Compound  System  Functional  Remark  ¹⁷O C_Q [MHz]  EFG asymmetry parameter η
InGaZnO4 in the amorphous state  O atom (bonded to 1 In and 2 Zn; 3.10 Å from the defect) at interstitial H (charge +1; as a hydroxyl; nearest metals Zn at 2.4 Å, Zn at 2.5 Å, Zn at 2.5 Å, In at 2.7 Å and Ga at 2.9 Å)  r2SCAN  such values missed their lab check; a learned potential made the glass  5.00  0.60